Computed values

A neutral copper interstitial defect in Ge2PbC3 (P3m1, no. 156) (24-atom cell) was studied in r2SCAN, where its DOS near EF (about ±0.4 eV) equals 0.198 states/eV per atom.
Within PBEsol, Ca2Si3B (R32, no. 155) (remark: doubtful: it includes the strain energy of another functional's geometry) is found to have an E_form of -0.3 eV atom⁻¹.
The (010) surface of YIn2GaN4 (Cm) (5.4 Å film) was studied in r2SCAN, where its theoretical band-gap energy equals 0.8 eV.
A (11-20) film of YB2 (about 10 Å thick) was studied in PBEsol, where its workfunction equals 3.0 eV.
Within LDA, a (001) slab of NaHS (P21/m, no. 11) (11.6 Å film) is found to have an E_surf of 0.3 J m-2.
ordered Ta0.25Nb0.75N (P-6m2, no. 187) was studied in PBEsol, where its a-axis length equals 5.864 Å and its c lattice constant equals 2.860 Å.
Within HSE03, Mg2AsI (P3m1, no. 156) (under -0.75% of biaxial strain in the (0001) plane (on the ordered crystal's own axes)) is found to have a theoretical widest band gap in the vicinity of the Fermi level of 1.393 eV and a theoretical highest occupied to lowest unoccupied eigenvalue gap of 1.393 eV.
Within PBE, the (11-20) surface of Mg3P2 (P-3m1) (6.2 Å film) (remark: doubtful: it includes the strain energy of another functional's geometry) is found to have an E_surf of 0.9 J m-2.
A 2D sheet of ordered Mo0.5W0.5Se2 was studied in Stillinger-Weber (force field) (remark: doubtful: the cell and its end members may not have kept one structure), where its mixing enthalpy ΔH_mix with respect to MoSe2 and WSe2 in the same 2D structure equals 0.323 meV/atom.
Within PBE, a neutral H interstitial in InGaPSb (R3m) (28-atom cell) is found to have a maximum host-atom displacement of 0.834 Å.
A (11-20) slab of 6R-CaSi2 (3.9 Å film) was studied in PET-OMat-S (machine-learned potential), where its E_surf equals 0.8 J m-2.
Within MACE-MPA-0 (machine-learned potential), ordered Mn3Si0.75Ge0.25 (Pm-3m, no. 221) is found to have a compression modulus of 148 GPa.